[MACE-MPA-0 (machine-learned potential)] Ba4ScSbTa2O12 (P4/mmm) (remark: doubtful: the cell and its end members may not have kept one structure): formation energy referenced to the P4/mmm phases of Ba2ScTaO6 and Ba2SbTaO6 = 10.54 meV atom⁻¹